Simulation summary

gas-phase reaction CoCp(CO) + Si(NH2)(OSiH3)3 → CoH(NHSi(OSiH3)3)Cp(CO), second reactant: a molecular model of an amino group on oxide; surface modeled: silicon oxynitride by transition-state theory with Eckart tunneling on ωB97M-V//ωB97X-D3(BJ) (remark: not checked against measurements; needs a change of spin, so may be far slower) → log10 of the ratio of the singlet-path reaction rate to the collision rate at 100 °C in the high-pressure limit -19.4, log10 of the ratio of the singlet-path reaction rate to the collision rate at 200 °C in the high-pressure limit -17.2, log10 of the ratio of the singlet-path reaction rate to the collision rate at 300 °C in the high-pressure limit -15.7, log10 of the ratio of the singlet-path reaction rate to the collision rate at 400 °C in the high-pressure limit -14.7
isolated neutral Co–Nb atom pair, lowest electronic state found, relative to the separated-atom limit by scalar-relativistic CCSD(T) (remark: not checked against measurements) → interaction energy at a separation of 0.7 Å 531.0 eV, interaction energy at a separation of 0.8 Å 292.7 eV, interaction energy at a separation of 0.9 Å 167.3 eV, interaction energy at a separation of 1 Å 98.02 eV, interaction energy at a separation of 1.1 Å 57.26 eV, interaction energy at a separation of 1.4 Å 8.605 eV
TlAuSb in Pna21, structure optimized with r2SCAN, axes chosen so that b > a > c by r2SCAN + SOC (remark: without dispersion, so weakly bound layers or chains may lie too far apart) → areal ballistic conductance for transport normal to the (111) plane 0.0986 ×10¹⁵ S/m²
Ru_2/NiAl(110) (clean surface), best structure from the search, no reaction with the substrate by RPBE (remark: the same calculation in r2SCAN+rVV10 missed its lab check) → energy per atom to break the cluster up completely into isolated adatoms on the surface 0.36 eV, dissociation energy for loss of one atom as an isolated adatom 0.72 eV, formation energy per atom with respect to bulk metal 1.72 eV, Eb/n relative to isolated gas-phase atoms (positive = bound) 4.26 eV
Ta(NH)Br4* → TaBr4* + NH* on the N-terminated ε-TaN(10-11) surface by harmonic transition-state theory on r2SCAN+rVV10//rev-vdW-DF2 (remark: the same calculation in rev-vdW-DF2 missed its lab check on barriers; the barrier may be too low, as DFT didn't follow the whole path) → log10(kf/s⁻¹) at 200 °C 0.4, log10(kf/s⁻¹) at 300 °C 2.5, log10(kf/s⁻¹) at 400 °C 3.9, log10 of the backward rate constant in site⁻¹ s⁻¹ at 300 °C and unit coverages -2.7
monoclinic (P21/c) HfO2 with Dy on 18.8% of the cation sites and compensating vacancies on 4.69% of the O sites, stress-free, one quasi-random Hf26Dy6O61 cell by DFT-LDA (remark: not checked against measurements) → shortest axis of the pseudocubic unit cell 5.128 angstrom, middle pseudocubic lattice parameter 5.160 angstrom, long-axis lattice parameter of the pseudocubic cell 5.261 angstrom
the gas-phase dissociative ionization e⁻ + BH(NHMe)2 → BH(NHMe) + NHMe⁺ (rearranged) + 2 e⁻ by B2GP-PLYP-D3(BJ)//ωB97X-D3(BJ) (remark: not checked against measurements) → thermochemical reaction threshold ΔE(0 K) 11.14 eV
Si-terminated PtSi(011) with one Si atom in the surface plane replaced by Cl, lattice constants ordered b < a < c, chlorine displaced from the site upon relaxation by rev-vdW-DF2 (remark: this method missed its lab check on pure metals; metastable, as the impurity lies lower away from the site) → E_sub (Cl from HCl(g) − ½H2(g), Si to Si(s)) -0.05 eV, energy of segregation from the corresponding site 5.1 Å deep to this site (negative if favorable) -3.07 eV
transformation of S(O)2(OH)(OOH) plus Si2H6 into H2SO4 plus SiH3(OSiH3) under aqueous conditions, undissociated solutes at 1 mol L⁻¹ in pure water, no explicit solvent molecules by PBE0-D3(BJ)/SMD//B3LYP-D4 (remark: checked against only a few measurements) → free-energy change ΔG from reactants to products at 25 °C -497.6 kJ mol⁻¹
oxygen vacancy (V_O) in amorphous indium gallium zinc oxide with In:Ga:Zn = 4:2:3, O site surrounded by 1 × In, 1 × Ga and 1 × Zn, average of 4 such sites by HSE (remark: a learned potential made the glass; probably too shallow; leaves out levels buried in the valence band; some of its traps are shallow in r2SCAN, and may ionise in a larger cell) → EKS − E_CBM for the filled defect level, q = 0 -1.28 eV
a shorted capacitor of tetragonal (P4mm) PbTiO3 (001) between V(001) electrodes, 16 cation planes thick, ending in TiO2 below and PbO above, bcc V strained to fit the film, abrupt single-domain model, polarized away from the top interface by r2SCAN+rVV10 (remark: not checked against measurements; the electrode is strained by up to 7.9%) → mid-film ε⊥ (vs. bulk clamped to the film's in-plane lattice) -0.7 %
ZnO in P63mc, F_O at the (0001) I1 stacking fault, net charge +1 e by r²SCAN (remark: not checked against measurements) → dopant segregation energy at the site closest to the fault plane, taken from the side of the polar fault with the lower dopant energy, negative values meaning segregation is favored 0.064 eV, dopant segregation energy at the most favorable site near the fault, taken from the side of the polar fault with the lower dopant energy, negative values meaning segregation is favored -0.001 eV
the reaction Al(CH3)2(Cp)* → Al(CH3)(Cp)* + CH3* on Al/Sc-terminated Al3Sc(111) by rev-vdW-DF2 → Al–C distance in the transition state, breaking bond 2.43 angstrom, imaginary frequency of the transition state (magnitude, rigid slab) 166 1/cm, net Bader charge of the adsorbate at the transition state -1.09 e, ZPE difference between transition state and initial state -0.02 eV
Mg on In's site in free-standing monolayer InSe by HSE → most positive stable charge state 1 e, lowest thermodynamically stable charge state -1 e
polar orthorhombic (space group No. 29) HfO2 co-substituted with Al (12.5% of cation sites) and Ti (6.25% of cation sites) plus compensating O-site vacancies (3.12% of O sites), stress-free, single Hf26Al4Ti2O62 special quasirandom structure, collective polarization reversal through the Pbcm intermediate with oxygen crossing the cation planes by GGA-PBEsol (remark: the same calculation in r2SCAN+rVV10 missed its lab check; the polar phase is strongly distorted; real films switch at far lower fields) → forward-switching intrinsic Ec, from the steepest gradient of the energy–polarization path 15.4 MV/cm, backward intrinsic coercive field (maximum-slope estimate from the switching path) 14.1 MV/cm
Ge(001)-(2×1) surface covered with adsorbed hydrogen, band of the Ge-H stretch of GeH bonded to two Ge (one mode per cell) at the reacting site after the step H* + H* → H2(g) (with both atoms from the first of two neighbouring top atoms that aren't dimerised (GeH-H and GeH-H); each site atom also has an outer H), supercell cross-section 2.6 nm² by rev-vdW-DF2 (remark: the product may have lower forms) → harmonic frequency 1964 1/cm
polar orthorhombic (space group No. 29) HfO2 co-substituted with La (3.12% of cation sites) and Al (3.12% of cation sites) plus compensating O-site vacancies (1.56% of O sites), zero stress, one Hf30LaAlO63 SQS supercell, coherent switching path through the t-phase by r²SCAN (remark: not checked against measurements; the tetragonal structure is distorted) → activation barrier for ferroelectric switching 50.5 meV per formula unit, energy difference between the reversed and initial states at fixed dopant positions 22.6 meV per formula unit, Psp (half the switching charge along c) 46.7 μC/cm²
RhAs in Pnma, structure optimized with r2SCAN, axes chosen so that c > a > b by HSE → ρ₀λ product along a (constant mean free path approximation) 31.4 ×10⁻¹⁶ Ω m², ρ₀λ product along b (constant mean free path approximation) 19.7 ×10⁻¹⁶ Ω m², (ρ₀λ)_c, constant mean free path 17.2 ×10⁻¹⁶ Ω m², resistivity times electron mean free path (same λ for all states, from the directional mean of the conductivity) 21.3 ×10⁻¹⁶ Ω m²
amorphous In-Ga-Zn oxide (In:Ga:Zn = 4:1:1), O atom (neighbours Ga at 1.94 Å (which has 6 O), In at 2.16 Å (6 O), In at 2.26 Å (6 O), In at 2.55 Å (6 O)), defect-free, quenched sample 4, 1 eV broadening, energy scale calibrated to ZnO's measured peak by r2SCAN with half a core hole (remark: not checked against measurements; a learned potential made the glass) → O K-edge absorption intensity at the top of peak 1 of 2 (as a cross section) 0.92 Mb, O K-edge XAS intensity at the top of peak 2 of 2 (as a cross section) 0.98 Mb
polar orthorhombic (space group No. 29) ZrO2 co-substituted with Y (6.25% of cation sites) and Ga (6.25% of cation sites) plus compensating O-site vacancies (3.12% of O sites), zero stress, one Zr28Y2Ga2O62 SQS supercell, coherent switching path through the t-phase by r2SCAN+rVV10 (remark: not checked against measurements; the reversed state isn't stable) → barrier to reach the tetragonal phase 2.5 meV per formula unit
isolated neutral Tc–Ir atom pair, different orbitals for different spins, lowest state found by scalar-relativistic r2SCAN → excess of α over β electrons at an interatomic distance of 0.4 Å 2, excess of α over β electrons at an interatomic distance of 0.45 Å 2, excess of α over β electrons at an interatomic distance of 0.5 Å 4, excess of α over β electrons at an interatomic distance of 0.6 Å 6, excess of α over β electrons at an interatomic distance of 0.7 Å 6, excess of α over β electrons at an interatomic distance of 0.8 Å 4
aqueous half-reaction [Fe(C2H3O2)(H2O)5]²⁺ + e⁻ ⇌ [Fe(C2H3O2)(H2O)5]⁺, ligand, in any protonation state: acetate by r2SCAN-D4/SMD//B3LYP-D4 with 12 explicit outer waters (remark: the method's mean absolute error on like measurements is 0.30 V) → E⁰ vs. standard hydrogen electrode 0.31 V
single antimony atom substituted into the palladium lattice 2.3 Å beneath the (111) face by rev-vdW-DF2 (remark: this method missed its lab check on pure metals) → E_subst for Sb replacing Pd, with μ(Sb) = E(SbH3, gas) − (3/2)E(H2, gas) and μ(Pd) = E(solid Pd) per atom -3.53 eV, energy of segregation from the corresponding site 4.5 Å deep to this site (negative if favorable) -0.11 eV
non-crystalline InGaZnO4 formed by cooling at 270 kelvin per picosecond, O atom (bonded to 1 Ga and 2 Zn; to 1 In, 1 Ga and 2 Zn without the defect; 2.60 Å from the defect) at an O vacancy holding one H (charge +1; as H on metal; the missing O was bonded to 1 In, 1 Ga and 2 Zn; nearest metals Ga at 1.9 Å, Zn at 2.4 Å, Zn at 2.5 Å, In at 2.8 Å and Ga at 3.3 Å) by HSE06 on r2SCAN geometries (remark: such values missed their lab check; a learned potential made the glass) → oxygen-17 quadrupolar coupling C_Q 2.75 MHz
HF-induced splitting of In(OH)F(H2O)-NHIn(OH)2(H2O) (InN model cluster) at its In–N bond with H3O⁺ as co-reactant under aqueous conditions, reactants plus 3 explicit H2O, preformed etchant complex conc. 1 M, incoming group attaches to the metal first by ωB97M-V/SMD//B3LYP-D4 (remark: this method missed its lab check; includes the metal's uptake of water; the metal may hold too few waters; forms with a further bridge, which can be much lower, were left out) → relative electronic energy of the pre-reactive complex (separated reactants set to zero) -197.6 kJ mol⁻¹, electronic energy of the In–F bond-forming first transition state with respect to the separated reactants -184.5 kJ mol⁻¹, electronic energy of the intermediate (bond intact, new non-water ligand on the metal) relative to separated reactants -225.4 kJ mol⁻¹, E_elec(TS2, In–N breaking and H transfer) − E_elec(separated reactants) -144.7 kJ mol⁻¹, ΔEel(separated reactants → product complex) -225.4 kJ mol⁻¹
non-polar orthorhombic (Pbcn) HfO2 with Sc on 6.25% of the cation sites and Ta on 6.25% of the cation sites, stress-free, one quasi-random Hf28Sc2Ta2O64 cell by GGA-PBEsol (remark: not checked against measurements) → shortest axis of the pseudocubic unit cell 4.889 angstrom, middle pseudocubic lattice parameter 5.192 angstrom, long-axis lattice parameter of the pseudocubic cell 5.712 angstrom
reaction Rh(acac)* + H* → Rh* + Hacac* on Rh(111), Hacac: acetylacetone (enol), acac: acetylacetonate by optB88-vdW//rev-vdW-DF2 (remark: this method puts whole depositions too far uphill) → reaction energy with each species adsorbed separately 0.34 eV
oxygen vacancy (V_O) close to the interface between amorphous Al2O3 and amorphous In3GaZn2O8, 0.4 Å into the amorphous Al2O3 from interface 1, total charge +2, reaction: H in the O vacancy + H on a nearby anion → the vacancy + H2 by r²SCAN (remark: one path at one site in one model; may include a change elsewhere in the stack; not checked against measurements) → forward activation energy 0.96 eV, activation energy for the reverse reaction, Ea,r 1.32 eV, energy difference between final and initial states, E_f − Ei -0.36 eV
vacancy-compensated Co-doped ZrO2 (monoclinic, P21/c) with 3.12% Co on cation sites and 1.56% vacancies on O sites, fully relaxed, single Zr31CoO63 SQS by r2SCAN+rVV10 → Co effective coordination number 5.7, mean interatomic distance from Co to its bonded neighbors 2.121 angstrom, Zr effective coordination number 6.7, mean interatomic distance from Zr to its bonded neighbors 2.138 angstrom, O effective coordination number 3.4, mean interatomic distance from O to its bonded neighbors 2.139 angstrom
AlN in P63mc, Sn on Al's site at the I1 stacking fault on (0001), charge +1 by HSE06 on r2SCAN geometries (remark: not checked against measurements) → dopant segregation energy at the site closest to the fault plane, taken from the side of the polar fault with the lower dopant energy, negative values meaning segregation is favored -0.001 eV, dopant segregation energy at the most favorable site near the fault, taken from the side of the polar fault with the lower dopant energy, negative values meaning segregation is favored -0.003 eV
the transition state of the gas-phase protolysis ScCl3 + HCOOH → Sc(HCOO)Cl2 + HCl, singlet path by ωB97X-D3(BJ) → abs(ν_imag) 213 1/cm, sum of Hirshfeld charges on the atoms of the first reactant 0.05 e
Nb4N5 in I4/m, r2SCAN-relaxed structure by LAK → mean Fermi velocity vF 7.86 ×10⁵ m/s